Calculated properties

Within MS0, V5Mo3 (Cmmm) is found to have an average volume per atom of 14.1 A^3/atom.

Within PBEsol+DMFT, orthorhombic RbKPdBr4 (Pmmm) is found to have a largest lasting magnetic moment of any d shell in the paramagnetic regime of 0.000 Bohr magnetons and a largest instantaneous d-shell magnetic moment of 0.799 Bohr magnetons.

Within r2SCAN, cubic Fe2CoPb (F-43m) is found to have an E_f of 0.38 eV atom⁻¹.

Within PET-MAD-S 1.6+D3(BJ) (machine-learned potential), trigonal InGa4BP6 (P3m1) is found to have an E_f of -0.32 eV atom⁻¹.